First-principles data

| Formula | Space group | Theory | Result | measured |
|---|---|---|---|---|
| InMg | #123 | r2SCAN meta-GGA | density 5.083 g/cm3; ⟨dNN⟩ 3.151 Å; lattice constant a 3.242 Å; c lattice constant 4.325 Å; Mg-site bond length averaged over the 12 nearest neighbours 3.181 Å | a = 4.58 Å (L1_0, face-centred tetragonal cell) |
| TiNbAlC | #186 | r2SCAN meta-GGA | near-Fermi-level density of states (DOS, window half-width ≈ 0.2 eV) 0.341 states/eV per atom; E − E(P6̄m2) 1.90 meV atom⁻¹ | - |